Compound  Space group  System  Theory  Remark  Result  observed
Sr2Ti2O5  P4/mmm  neutral C interstitial, 36-atom cell, from the pure elements  PET-MAD-S 1.6 (machine-learned potential)  -  defect formation energy 0.57 eV  -
SnCu3  P63/mmc  substitutional palladium on the tin site, 1 in every 6 substituted  LDA  -  density of electronic states g(E) within roughly 0.4 eV on either side of the Fermi level 0.301 states/eV per atom  -
PdFeLa2O6  R-3  -  PET-OMat-S (machine-learned potential)  not the ground state  C11 194.0 GPa; C12 193.2 GPa; C13 98.46 GPa; C33 212.6 GPa; C44 51.90 GPa  -
ScBiTe3  R3m  -  HSE06+D3  -  calculated direct gap E_g,dir 0.783 eV  -
ZrLi2Na2S2O2  C2/m  -  GGA-PBEsol  -  volume per atom 14.8 A^3/atom  -
Sr3B2O6  R-3c  substitutional germanium on the boron site, 1 in every 8 substituted  HSE  -  substitution energy 4.46 eV  -
AlSc2Y  P4/mmm  neutral aluminum antisite on the scandium site, supercell size: 32 atoms, reference: pure elements  HSE  doubtful: it includes the strain energy of another functional's geometry  defect formation energy -0.77 eV  -
HfS3  P21/m  C substituting for S (site 2 of 3), 1 in 24  DD-RSH-CAM+SOC  -  calculated largest energy gap near the Fermi level 1.959 eV; calculated highest occupied to lowest unoccupied eigenvalue gap 1.959 eV  undoped HfS3 (ZrSe3 type, P21/m): optical gap = 2.8 eV (optical absorption)